At the r2SCAN+D3(BJ) level, ordered Zr0.5Ti0.5S2 (P-3m1, no. 164) (under biaxial strain of -1.5% in the (0001) plane) shows a lattice parameter a of 3.495 Å, a length of lattice vector c of 11.57 Å, a density of 3.628 g/cm3, a mean nearest-neighbor separation of 2.482 Å, a minimum distance from Ti to its nearest neighbors of 2.438 Å and a first-shell Ti bond distance (max.) of 2.438 Å.
According to DFT-LDA, Ti4AuCu (P4/mmm, no. 123) has a computed bandgap energy of 0.00 eV.
According to r²SCAN, HfTiNb8 (Cmmm) (+4.5% biaxial strain in the (010) plane) has an average volume per atom of 18.7 Å^3/atom.
At the HSE level, BaAuGe3 (I4mm, no. 107) shows an average volume per atom of 22.6 Å^3/atom.